Computed values

| Compound | Symmetry | Case | Functional | Remark | Result |
|---|---|---|---|---|---|
| In2Ga2AlAs5 | R3m | - | r²SCAN+D3(BJ)-ATM | - | directionally averaged hole effective mass (harmonic mean) 0.106 mₑ |
| Ga3Al3As2Sb4 | Cm | -2.4% biaxial strain in the (100) plane, other dimensions held | r²SCAN | - | directionally averaged hole effective mass (harmonic mean) 0.213 mₑ; E_strain 15.53 meV per atom; avg. in-plane stress (+ = tension) -4.004 GPa |
| ordered W₀.₅Mo₀.₅SeTe | P3m1, no. 156 | shear strain of +6.75% between the [112̄0] and [0001] directions | optB88-vdW | - | directionally averaged hole effective mass (harmonic mean) 1.095 mₑ; E_strain 3.925 meV per atom; shear stress 0.656 GPa |
| ordered W₀.₅Mo₀.₅O₃ | P2₁, no. 4 | biaxially strained by -3% in the (001) plane | GGA-PBEsol | doubtful | directionally averaged hole effective mass (harmonic mean) 1.629 mₑ |
| half-Heusler FeTaSb | F4̄3m, no. 216 | - | WC | - | directionally averaged hole effective mass (harmonic mean) 0.922 mₑ; VRH shear modulus G 95.42 GPa; Young's modulus E in the Hill approximation 245.1 GPa; elastic modulus C11 354.4 GPa; elastic modulus C12 107.1 GPa |
| ZnScInO₄ | R3m, no. 160 | - | r²SCAN+rVV10 | - | directionally averaged hole effective mass (harmonic mean) 1.883 mₑ |
| GaAlO3 | R32 | -3.6% biaxial strain in the (11-20) plane | GGA-PBEsol | doubtful | directionally averaged hole effective mass (harmonic mean) 1.792 mₑ |
| Mg₃SeTe₂ | Imm2, no. 44 | - | LDA | doubtful | directionally averaged hole effective mass (harmonic mean) 0.723 mₑ |
| ordered PbZr₀.₅Ti₀.₅O₃ | P4/mmm, no. 123 | at 9 gigapascals | LDA | - | directionally averaged hole effective mass (harmonic mean) 0.369 mₑ |
| ordered W₀.₂₅Mo₀.₇₅S₂ | - | nanosheet | GLLB-SC | doubtful | directionally averaged hole effective mass (harmonic mean) 2.394 mₑ |
| KI | Pm3̄m, no. 221 | biaxially strained by +1.6% in the (110) plane | rSCAN | - | directionally averaged hole effective mass (harmonic mean) 0.852 mₑ |
| Bi₃AsSe₆ | - | nanosheet, +1.2% uniaxial strain along the shortest lattice vector | GGA-PBE | doubtful | directionally averaged hole effective mass (harmonic mean) 1.377 mₑ |
| Cd₆S₅Se | P3m1, no. 156 | - | PBEsol+D3 | - | directionally averaged hole effective mass (harmonic mean) 0.350 mₑ |
| Al₂YScO₆ | P3̄m1, no. 164 | -3% biaxial (0001) strain at constant perpendicular cell length | GGA-PBE | - | directionally averaged hole effective mass (harmonic mean) 1.171 mₑ; E_strain 28.16 meV per atom; avg. in-plane stress (+ = tension) -13.90 GPa |
| BaAl2HfO6 | P4/mmm | - | optB86b-vdW | doubtful | directionally averaged hole effective mass (harmonic mean) 1.934 mₑ |
| LaLiSb₂O₇ | I4̄m2, no. 119 | biaxially strained by -1.5% in the (001) plane | SCAN | doubtful | directionally averaged hole effective mass (harmonic mean) 4.786 mₑ |
| HfSrO₃ | Amm2, no. 38 | - | GGA-PBEsol | doubtful | directionally averaged hole effective mass (harmonic mean) 1.154 mₑ |
| α-Ga2O3 | R-3c | - | GLLB-SC | - | directionally averaged hole effective mass (harmonic mean) 1.531 mₑ |
| Mg2AsI | R3m | - | WC | - | directionally averaged hole effective mass (harmonic mean) 0.304 mₑ |
| PbBeSSe | P3m1, no. 156 | - | GGA-PBEsol | - | directionally averaged hole effective mass (harmonic mean) 0.424 mₑ |
| In2Ga6TeSe7 | P3m1 | +3.6% shear strain between [1-100] and [0001] | LDA | - | directionally averaged hole effective mass (harmonic mean) 0.126 mₑ; E_strain 0.821 meV per atom; shear stress 0.254 GPa |
| GeSi₃C₃Sn | C2, no. 5 | biaxially strained by +1.5% in the (001) plane | GGA-PBEsol | doubtful: the gap is so narrow that the bands may be inverted | directionally averaged hole effective mass (harmonic mean) 0.463 mₑ |
| BiSb₃Te₆ | - | nanosheet, isotropic in-plane strain of +1.5% | PBEsol+D3(BJ) | doubtful | directionally averaged hole effective mass (harmonic mean) 0.552 mₑ |
| In₅Y₃N₈ | Cmm2, no. 35 | biaxially strained by -1.2% in the (001) plane | GGA-PBE | doubtful | directionally averaged hole effective mass (harmonic mean) 0.602 mₑ |